DFT results

formula; symmetry; method; total magnetic moment per atom [μB/atom]
WO3 (tungsten oxide); P63/m; DFT-r2SCAN; 0.0
Sr2HfZrO6 (strontium hafnium zirconium oxide); P21/m; DFT-r2SCAN; 0.0
intermetallic Ti6Ru5Cu3; P4/mmm; DFT-PBE; 0.0
AgBiHgI6; C2; r²SCAN+rVV10; 0.0
intermetallic In2Sn17; R3; r²SCAN+rVV10; 0.0
Tl2Te (thallium telluride); P63/mmc; HSE06+D3; 0.0
FeSiSe; Pmn21; DFT-r2SCAN; 0.0
ZnHfN2 (zinc hafnium nitride); P63mc; r²SCAN+rVV10; 0.0
TlC2N2; I41/a; DFT-r2SCAN; 0.0
W2MnB2 (tungsten manganese boride); P4/mbm; DFT-r2SCAN; 0.0
Tl5Sn3; Cmcm; DFT-r2SCAN; 0.0
Li3Ti2O5 (lithium titanium oxide); C2/m; DFT-PBEsol; 0.0
LaFeN2 (lanthanum iron nitride); I-42d; r²SCAN+rVV10; 0.0
Ca2PtZn; Fm-3m; DFT-r2SCAN; 0.0
intermetallic La2AcCd; P4/mmm; r²SCAN+rVV10; 0.0
LiMgNb3O9 (lithium magnesium niobium oxide); Cc; DFT-r2SCAN; 0.0
Ta2Sn; Cmcm; DFT-r2SCAN; 0.0
ReRh; P-6m2; DFT-r2SCAN; 0.0
TaCu3TeSe3; R3m; r²SCAN+rVV10; 0.0
BS; C2/m; r²SCAN+rVV10; 0.0
BiClF2; P-3m1; r²SCAN+rVV10; 0.0
intermetallic Mg3Pb; Pm-3m; DFT-r2SCAN; 0.0
Sn3P2O8; P21/c; r²SCAN+rVV10; 0.0
Cs3TlAs4F16; P1; DFT-r2SCAN; 0.0